## niobium(III) nitride (P-6m2, #187), solute La atoms, rich limits from the elemental reference phases or the onset of spontaneous vacancy formation, neglecting secondary compound phases
PBEsol on r2SCAN geometries results
remark: the same calculation in r2SCAN missed its lab check
activation energy for Nb-vacancy-mediated diffusion at equilibrium under Nb-rich conditions, referenced to the most stable site: 5.71 eV
N-rich equilibrium activation enthalpy of diffusion via V_Nb, with its most stable site as the zero of energy: 3.05 eV